entrance-channel complex of the gas-phase Pt(CH₃)₂(CO)₂ + NH₂ → Pt(CH₂)(CH₃)(CO)₂ + NH₃ abstraction, total electron spin 1/2 by PBE0-D3(BJ)//ωB97X-D3(BJ) (remark: not checked against measurements) => 298 K enthalpy referenced to the isolated reactants 0.0 kJ/mol
reactant complex of the gas-phase reaction Ru(C2H5)Cp(CO)2 + Si(OH)3(Si(OH)3) → Ru(Si(OH)3)Cp(CO)2 + Si(OH)3(CH2CH3), singlet; second reactant: a molecular model of an oxygen vacancy, which is an Si-Si bond; surface modeled: silica by r²SCAN-D4//ωB97X-D3(BJ) (remark: not checked against measurements) => 298 K enthalpy referenced to the isolated reactants -26.8 kJ/mol
initial complex formed between RuO(OH)₂F₂ and H₂O in the gas phase before protolytic cleavage to RuO(OH)₃F and HF, 2S+1 = 1 by r²SCAN-D4//ωB97X-D3(BJ) (remark: not checked against measurements) => 298 K enthalpy referenced to the isolated reactants -32.4 kJ/mol
intermediate local minimum on the PES of the gas-phase insertion BCl₃ + GeH₂ → BCl₂GeH₂Cl, off-path singlet with both the original and the newly formed bonds by r²SCAN-D4//ωB97X-D3(BJ) (remark: not checked against measurements) => 298 K enthalpy referenced to the isolated reactants -84.4 kJ/mol
post-reaction complex of the silylation Al(CH₃)₂Cl + Si₂Cl₆ → Al(SiCl₃)(CH₃)₂ + SiCl₄ in the gas phase, 2S+1 = 1 by r²SCAN-D4//ωB97X-D3(BJ) (remark: not checked against measurements) => 298 K enthalpy referenced to the isolated reactants 41.5 kJ/mol
an intermediate of the gas-phase ligand exchange ScCl3 + BBr3 → ScBrCl2 + BBr2Cl, singlet, with both the old and the new bonds, off the path by ωB97M-V//ωB97X-D3(BJ) (remark: not checked against measurements) => 298 K enthalpy referenced to the isolated reactants -71.9 kJ/mol
initial complex formed between Zr(CH₃O)Cl₃ and CH₃OH in the gas phase before protolytic cleavage to Zr(CH₃O)₂Cl₂ and HCl, 2S+1 = 1 by PBE0-D3(BJ)//ωB97X-D3(BJ) (remark: not checked against measurements) => 298 K enthalpy referenced to the isolated reactants -73.7 kJ/mol
the reactant complex of the gas-phase ligand exchange Ni(dmap)2 + AlH3 → NiH(dmap) + AlH2(dmap), singlet; dmap: 1-dimethylamino-2-propoxide by r²SCAN-D4//ωB97X-D3(BJ) (remark: not checked against measurements; spin-contaminated) => 298 K enthalpy referenced to the isolated reactants -163.7 kJ/mol
entrance-channel complex of the gas-phase Rh(CH₂CHCH₂)(CO)₂ + In(CH₃)₃ → Rh(CH₃)(CO)₂ + In(CH₂CHCH₂)(CH₃)₂ exchange reaction, 2S+1 = 1 by PBE0-D3(BJ)//ωB97X-D3(BJ) (remark: not checked against measurements) => 298 K enthalpy referenced to the isolated reactants -46.1 kJ/mol
reactant complex (RC) of the oxidative addition RhCl(CO)₂(g) + SiHCl₃(g) → RhH(SiCl₃)Cl(CO)₂(g), 2S+1 = 1 by ωB97M-V//ωB97X-D3(BJ) (remark: not checked against measurements) => 298 K enthalpy referenced to the isolated reactants -63.9 kJ/mol
reactant complex of the gas-phase addition Mo((CH3)3CN)2Cl2 + N2H4 → Mo((CH3)3CNH)((CH3)3CN)(NH2NH)Cl2, 2S+1 = 1 by r²SCAN-D4//ωB97X-D3(BJ) (remark: not checked against measurements) => 298 K enthalpy referenced to the isolated reactants -76.8 kJ/mol
reactant complex of the gas-phase oxidative addition Ir(hfac)(CO) + HCl → IrH(hfac)Cl(CO), singlet; hfac: hexafluoroacetylacetonate by ωB97M-V//ωB97X-D3(BJ) (remark: not checked against measurements) => 298 K enthalpy referenced to the isolated reactants -110.3 kJ/mol
reactant complex of the gas-phase protolysis Sc(Me-amd)3 + N2H4 → Sc(Me-amd)2(NH2NH) + HMe-amd, singlet; HMe-amd: N,N'-dimethylacetamidine, Me-amd: N,N'-dimethylacetamidinate by PBE0-D3(BJ)//ωB97X-D3(BJ) (remark: not checked against measurements) => 298 K enthalpy referenced to the isolated reactants -55.3 kJ/mol
reactant complex of the gas-phase protolysis Mo((CH3)3CN)2(N(CH3)2)2 + H2O2 → Mo((CH3)3CN)2(N(CH3)2)(OOH) + HN(CH3)2, 2S+1 = 1 by r²SCAN-D4//ωB97X-D3(BJ) (remark: not checked against measurements) => 298 K enthalpy referenced to the isolated reactants -34.8 kJ/mol
reactant complex of the gas-phase ligand exchange Al(CH3)2Cl + Al(N(CH3)2)3 → Al(N(CH3)2)(CH3)2 + Al(N(CH3)2)2Cl, 2S+1 = 1 by PW6B95-D3(BJ)//ωB97X-D3(BJ) (remark: not checked against measurements) => 298 K enthalpy referenced to the isolated reactants -150.1 kJ/mol
reactant complex of the gas-phase insertion Ti(CH3)2Cp2 + SiH2 → Ti(SiH2CH3)(CH3)Cp2, 2S+1 = 1 by PW6B95-D3(BJ)//ωB97X-D3(BJ) (remark: not checked against measurements) => 298 K enthalpy referenced to the isolated reactants -64.5 kJ/mol
product complex of the gas-phase ligand exchange Ni(Me-amd)2 + SiH2Cl2 → Ni(Me-amd)Cl + SiH2ClN(C(CH3)(NCH3))(CH3), singlet; Me-amd: N,N'-dimethylacetamidinate by PBE0-D3(BJ)//ωB97X-D3(BJ) (remark: not checked against measurements; spin-contaminated) => 298 K enthalpy referenced to the isolated reactants -99.4 kJ/mol
an intermediate of the gas-phase ligand exchange NbH3Cp2 + Al(CH3)3 → NbH3(CH3)Cp + Al(CH3)2Cp, singlet, with both the old and the new bonds by r²SCAN-D4//ωB97X-D3(BJ) (remark: not checked against measurements) => 298 K enthalpy referenced to the isolated reactants 101.4 kJ/mol
entrance-channel complex of the gas-phase TaHBr₄ + AlH₃ → TaH₂Br₃ + AlH₂Br exchange reaction, 2S+1 = 1 by PW6B95-D3(BJ)//ωB97X-D3(BJ) (remark: not checked against measurements) => 298 K enthalpy referenced to the isolated reactants -131.9 kJ/mol
the product complex of the gas-phase protolysis Co(Me-amd)2 + HCl → Co(Me-amd)Cl + HMe-amd, quartet; HMe-amd: N,N'-dimethylacetamidine, Me-amd: N,N'-dimethylacetamidinate by r²SCAN-D4//ωB97X-D3(BJ) (remark: not checked against measurements) => 298 K enthalpy referenced to the isolated reactants -161.2 kJ/mol
product complex of the gas-phase ligand exchange MoOCl3 + Al(N(CH3)2)3 → MoO(N(CH3)2)Cl2 + Al(N(CH3)2)2Cl, total electron spin 1/2 by PW6B95-D3(BJ)//ωB97X-D3(BJ) (remark: not checked against measurements) => 298 K enthalpy referenced to the isolated reactants -275.3 kJ/mol
complex of Nb(C₂H₅)I₄ with Al(C₂H₅)₂I formed when NbI₅ and Al(C₂H₅)₃ exchange ligands in the gas phase, 2S+1 = 1 by PW6B95-D3(BJ)//ωB97X-D3(BJ) (remark: not checked against measurements) => 298 K enthalpy referenced to the isolated reactants -129.5 kJ/mol
complex of TaH₂(CH₃)Cl₂ with AlH₂(CH₃) formed when TaH(CH₃)₂Cl₂ and AlH₃ exchange ligands in the gas phase, 2S+1 = 1 by r²SCAN-D4//ωB97X-D3(BJ) (remark: not checked against measurements) => 298 K enthalpy referenced to the isolated reactants -109.7 kJ/mol
complex of IrHCl₂ with SiHCl₃ formed when IrCl₃ and SiH₂Cl₂ exchange ligands in the gas phase, triplet state by ωB97M-V//ωB97X-D3(BJ) (remark: not checked against measurements; strong spin-orbit coupling is left out) => 298 K enthalpy referenced to the isolated reactants -145.9 kJ/mol
Nb(CH₃)₃Cl₂···Cl pre-reaction complex for gas-phase abstraction leading to Nb(CH₂)(CH₃)₂Cl₂ + HCl, total electron spin 1/2 by PW6B95-D3(BJ)//ωB97X-D3(BJ) (remark: not checked against measurements) => 298 K enthalpy referenced to the isolated reactants -50.1 kJ/mol
the reactant complex of the gas-phase ligand exchange W(CH3)3Br2 + Al(CH3)3 → W(CH3)4Br + Al(CH3)2Br, doublet by PBE0-D3(BJ)//ωB97X-D3(BJ) (remark: not checked against measurements; strong spin-orbit coupling is left out) => 298 K enthalpy referenced to the isolated reactants -40.4 kJ/mol
the reactant complex of the gas-phase ligand exchange Hf(C2H5)2F2 + Zn(C2H5)2 → Hf(C2H5)3F + Zn(C2H5)F, singlet by PW6B95-D3(BJ)//ωB97X-D3(BJ) (remark: not checked against measurements) => 298 K enthalpy referenced to the isolated reactants -31.0 kJ/mol
Al(CH₃)₂Cl···F pre-reaction complex for gas-phase abstraction leading to Al(CH₂)(CH₃)Cl + HF, total electron spin 1/2 by ωB97M-V//ωB97X-D3(BJ) (remark: not checked against measurements) => 298 K enthalpy referenced to the isolated reactants -337.3 kJ/mol
gas-phase product complex Zr(N(CH₃)₂)3(SiH₃)·SiH₃N(CH₃)₂ from the silylation Zr(N(CH₃)₂)4 + Si₂H₆, 2S+1 = 1 by PBE0-D3(BJ)//ωB97X-D3(BJ) (remark: not checked against measurements) => 298 K enthalpy referenced to the isolated reactants -5.7 kJ/mol
the product complex of the gas-phase reaction Mo(N(CH3)2)4 + Si(NH2)4 → Mo(N(CH3)2)3(NH2) + Si(NH2)3(N(CH3)2), singlet; second reactant: a molecular model of an amino group; surface modeled: silicon nitride by PBE0-D3(BJ)//ωB97X-D3(BJ) (remark: not checked against measurements; spin-contaminated) => 298 K enthalpy referenced to the isolated reactants -3.6 kJ/mol
an intermediate of the gas-phase protolysis MoO(NH2)3Cl + NH3 → MoO(NH2)4 + HCl, singlet, whose only reacting bonds are the old H-N and the new Mo-N, off the path by r²SCAN-D4//ωB97X-D3(BJ) (remark: not checked against measurements) => 298 K enthalpy referenced to the isolated reactants 18.6 kJ/mol
entrance-channel complex for gas-phase formation of Sc(SiBrF₂)Br₂ from ScBr₃ and SiF₂ by insertion, 2S+1 = 1 by PW6B95-D3(BJ)//ωB97X-D3(BJ) (remark: not checked against measurements) => 298 K enthalpy referenced to the isolated reactants -111.0 kJ/mol